| formula | symmetry | theory | result |
|---|---|---|---|
| Ge2Te3Se | Cm | rVV10 | mean distance from Te to its 2 nearest neighbours 2.679 Å |
| In2BaTe3Se | C2, monoclinic | DFT-HSE06 | mean distance from Te to its 2 nearest neighbours 2.806 Å; mean distance from Se to its 2 nearest neighbours 2.621 Å |